With transition-state theory on rev-vdW-DF2//r2SCAN+rVV10, we obtain for the reaction O-[C3H9Si]* + MoO2Cl2 → O-MoOCl2(O[C3H9Si])* at a full inhibitor layer of (dimethylamino)trimethylsilane (bound by SiMe3(NMe2) + H* → SiC3H9* + C2H7N; 2.8 per nm²) on hydroxylated wurtzite ZnO(0001), with 5.6 bridging OH per nm² (1.44 nm² cell, gas at 10 Pa) (remark: not checked against measurements; from a constrained structure, not a true saddle; other bonds change too; the polar slab has an unscreened field; the top may be a constrained point on the way into the layer; with estimated vibrations) a log10 of the net rate per site in s⁻¹ at 250 °C, ignoring competing reactions of -12.3, a log10 of the net rate per site in s⁻¹ at 400 °C, ignoring competing reactions of -9.9 and a log10 of the net rate per site in s⁻¹ at 550 °C, ignoring competing reactions of -8.4.

Calculations on HfCl4 adsorbed on a full inhibitor layer of (dimethylamino)trimethylsilane (bound by SiMe3(NMe2) → SiC5H14N* + ½ H2; 1.9 per nm²), less one molecule per cell, on clean Ir(111) surface (surface cell area 1.59 nm²) with transition-state theory on r2SCAN+rVV10 (remark: not checked against measurements; with estimated vibrations) yield an Arrhenius E_des for intact molecular desorption at 250 °C of 2.51 eV, a log10 A (s⁻¹), molecular desorption, 250 °C of 17.3, a base-10 logarithm of the rate constant for desorption of the intact molecule in s⁻¹ at 150 °C of -12.6, a base-10 logarithm of the rate constant for desorption of the intact molecule in s⁻¹ at 250 °C of -6.9 and a base-10 logarithm of the rate constant for desorption of the intact molecule in s⁻¹ at 350 °C of -3.0.

With r2SCAN+rVV10, we obtain for bis(ethylbenzene)molybdenum adsorbed on alpha-cristobalite SiO2(101) with a surface Cl concentration of 4.9 atoms nm⁻² (surface cell area 1.63 nm²) (remark: not checked against measurements) an adsorption energy for molecular (undissociated) adsorption, negative if favorable of -0.64 eV.

With transition-state theory on optB88-vdW//r2SCAN+rVV10, we obtain for tetrakis(dimethylamido)hafnium adsorbed on a full inhibitor layer of butyltrihydroxysilane (bound by Si(nBu)(OH)3 → SiC4H11O3* + ½ H2; 5.1 per nm²) on clean Ru(0001) surface (surface cell area 1.57 nm²) (remark: not checked against measurements; with estimated vibrations) a base-10 logarithm of the rate constant for desorption of the intact molecule in s⁻¹ at 150 °C of 10.0, a base-10 logarithm of the rate constant for desorption of the intact molecule in s⁻¹ at 250 °C of 11.8 and a base-10 logarithm of the rate constant for desorption of the intact molecule in s⁻¹ at 350 °C of 13.0.

Calculations on the reaction Ru(EtCp)2 → C14H17Ru* + H* (by C-H scission; Ru(EtCp)2 = bis(ethylcyclopentadienyl)ruthenium) at a full inhibitor layer of butylphosphonic acid (bound by BuPO3H2 → PC4H10O3* + ½ H2; 5.4 per nm²), less one molecule per cell, on clean Co(0001) surface (in-plane cell area 1.47 nm², pressure of the gas 10 Pa) with transition-state theory on rev-vdW-DF2//r2SCAN+rVV10 (remark: not checked against measurements; assumes that the H is carried off; with estimated vibrations) yield a log10 of the net rate per site in s⁻¹ at 150 °C, ignoring competing reactions of -21.6, a log10 of the net rate per site in s⁻¹ at 250 °C, ignoring competing reactions of -17.8 and a log10 of the net rate per site in s⁻¹ at 350 °C, ignoring competing reactions of -15.1.

With optB88-vdW//r2SCAN+rVV10, we obtain for the reaction [C6H5O]* + MoCl5 → Cl* + [C6H5O]MoCl4 at a full inhibitor layer of phenol (bound by phenol → C6H5O* + H*; 1.7 per nm²), less one molecule per cell, on amorphous Si3N4 with 4.3 NH2 and 4.3 NH per 100 Å² of surface (surface cell area 1.16 nm²) (remark: not checked against measurements; from a constrained structure, not a true saddle; its edge-sharing tetrahedra may be unusually reactive; its electronic state is in doubt; one patch of a glass that a learned potential made; the slab has a lower form) an activation energy Ea referenced to the adsorbed state of 2.29 eV.

Calculations on tricarbonyl(trimethylenemethane)ruthenium adsorbed on a full inhibitor layer of (dimethylamino)trimethylsilane (bound by SiMe3(NMe2) → SiC3H9* + C2H6N*; 1.1 per nm²) on molybdenum (110) surface with an ordered (2×1) oxygen adlayer in three-fold hollows at half-monolayer coverage (surface cell area 1.82 nm²) with r2SCAN+rVV10 (remark: not checked against measurements) yield an adsorption energy for molecular (undissociated) adsorption, negative if favorable of -0.70 eV.

Calculations on the initial uptake of tetrakis(ethylmethylamido)hafnium with no inhibitor on H-terminated Si0.5Ge0.5(100)(2×1) (one H per dimer atom) vs. amorphous SiO2 with 4.1 OH/nm² (precursor pressure of 10 Pa) with transition-state theory on optB88-vdW//r2SCAN+rVV10 (no better than guessing on published processes) (remark: r2SCAN+rVV10 missed its lab check on sticking probabilities; first steps on ideal surfaces, not a film's selectivity; one patch of a glass that a learned potential made; the slab has a lower form; this approach missed its lab check on selectivity; uptake on SiO2 may be too high) yield a log₁₀ of the ratio of uptake rates, H-terminated SiGe to SiO2, at 150 °C of 0.0, a log₁₀ of the ratio of uptake rates, H-terminated SiGe to SiO2, at 250 °C of -0.2 and a log₁₀ of the ratio of uptake rates, H-terminated SiGe to SiO2, at 350 °C of -0.8.

With r2SCAN+rVV10, we obtain for bis(acetylacetonato)dicarbonylruthenium adsorbed on a full inhibitor layer of aniline (bound by aniline → C6H6N* + ½ H2; 5.4 per nm²), less one molecule per cell, on clean Cu(111) surface (surface cell area 1.48 nm²) (remark: not checked against measurements) an adsorption energy for molecular (undissociated) adsorption, negative if favorable of -0.56 eV.

With r2SCAN+rVV10, we obtain for the reaction HfCl4 → HfCl3* + Cl* at a full inhibitor layer of butanethiol (bound by BuSH → C4H9S* + ½ H2; 6.1 per nm²), less one molecule per cell, on clean W(110) surface (surface cell area 1.48 nm²) (remark: not checked against measurements; the inhibitors move aside, over an unknown barrier; the reference layer relaxed to a lower form; the top may be a constrained point on the way into the layer; the top of the way in, as none of the reaction's own was located) a transition-state energy relative to the separated reactants of 0.53 eV and a ΔETS = ETS(with inhibitor) − ETS(without inhibitor), best site on each surface of 3.55 eV.

With rev-vdW-DF2//r2SCAN+rVV10, we obtain for the reaction [C6H6N]* + Ru(tmm)(CO)3 → [C6H6N]Ru(tmm)(CO)2* + CO (Ru(tmm)(CO)3 = tricarbonyl(trimethylenemethane)ruthenium) at a full inhibitor layer of aniline (bound by aniline → C6H6N* + H*; 2.7 per nm²), less one molecule per cell, on bare noncrystalline Al2O3 (surface cell area 1.11 nm²) (remark: not checked against measurements; from a constrained structure, not a true saddle; one patch of a glass that a learned potential made) a transition-state energy relative to the separated reactants of 1.81 eV and an activation energy Ea referenced to the adsorbed state of 2.66 eV.

Calculations on the reaction Ru(tmm)(CO)3 → Ru(tmm)(CO)2* + CO (Ru(tmm)(CO)3 = tricarbonyl(trimethylenemethane)ruthenium) at a full inhibitor layer of 3-hexyne (bound by hexyne → C6H10*; 0.6 per nm²) on disordered RuO2 layer on Ru(0001), with 3.8 OH per nm² (a model of ruthenium's native oxide) (1.57 nm² cell, gas at 10 Pa) with transition-state theory on rev-vdW-DF2//r2SCAN+rVV10 (remark: not checked against measurements; a spectator ligand has slipped on or left its metal; from a constrained structure, not a true saddle; its electronic state is in doubt; one patch of a glass that a learned potential made; the true top may be higher; with estimated vibrations) yield a log10 k_fwd (k_fwd in s⁻¹, adsorbed reactant) at 250 °C of -1.9 and a log10 of the reaction probability at 250 °C of -13.1.

Calculations on the reaction SiMe2(nOct)(NMe2) → C12H28NSi* + H* (by C-H scission, on the surface's metal atoms; SiMe2(nOct)(NMe2) = (dimethylamino)dimethyl(octyl)silane) on clean TiN(100) (in-plane cell area 1.78 nm², pressure of the gas 10 Pa) with transition-state theory on rev-vdW-DF2//r2SCAN+rVV10 (remark: this method missed its lab check on sticking probabilities; crowded by its periodic images; with estimated vibrations) yield an Arrhenius activation energy for reaction from the adsorbed state (250 °C) of 1.64 eV, a log10 k_fwd (k_fwd in s⁻¹, adsorbed reactant) at 250 °C of -2.9, a log10 of the reverse rate constant in s⁻¹ at 250 °C of 3.4 and a log10 of the reaction probability at 250 °C of -10.1.

Calculations on MoCl5 adsorbed on aminated monoclinic HfO2(001), with 3.8 bridging NH2 and 3.8 bridging OH per nm² (1.06 nm² cell) with transition-state theory on optB88-vdW//r2SCAN+rVV10 (remark: not checked against measurements; the adsorbed molecule has a nearly broken bond; the slab has a lower form) yield an Arrhenius E_des for intact molecular desorption at 250 °C of 1.63 eV, a base-10 logarithm of the rate constant for desorption of the intact molecule in s⁻¹ at 150 °C of -0.9, a base-10 logarithm of the rate constant for desorption of the intact molecule in s⁻¹ at 250 °C of 2.9, a base-10 logarithm of the rate constant for desorption of the intact molecule in s⁻¹ at 350 °C of 5.4 and a base-10 logarithm of the rate constant for desorption of the intact molecule in s⁻¹ at 450 °C of 7.2.

With HSE06-D3(BJ)//r2SCAN+rVV10, we obtain for tetrakis(tert-butoxo)hafnium adsorbed on amorphous InGaZnO4 surface bearing 6.9 OH groups per nm² (surface cell area 2.33 nm²) (remark: not checked against measurements; includes a rearrangement of the surface; one patch of a glass that a learned potential made; the adsorbed molecule has a nearly broken bond; the slab has a lower form) an adsorption energy for molecular (undissociated) adsorption, negative if favorable of -2.65 eV.

Calculations on the reaction MoCl5 → MoCl4* + Cl* at a full inhibitor layer of 3-hexyne (bound by hexyne + H* → C6H11*; 2.7 per nm²), less one molecule per cell, on a-WO3 with 4.1 OH/nm² (W native oxide model) (surface cell area 1.46 nm²) with r2SCAN+rVV10 (remark: one patch of a glass that a learned potential made) yield a q_Bader of the reacting W atom at the transition state of 2.98 e, a q_Bader of the reacting O atom at the transition state of -0.95 e, a q_Bader of the reacting Mo atom at the transition state of 2.08 e and a q_Bader of the reacting Cl atom at the transition state of -0.46 e.